According to HSE06, a complex of N at an interstitial site and H at an interstitial site in monoclinic HfO₂ [No. 14] (net spin 1 μB at charge +1 and 0 μB at charge 0, in a metastable form at charge 0) (remark: one charge is never the lowest (negative U); the host also self-traps holes; such barriers missed their lab check, and real ones can be far lower) has a classical capture barrier from the configuration-coordinate curves (hole capture at charge 0) of 0.13 eV and a Marcus capture barrier (hole capture at charge 0) of 0.08 eV.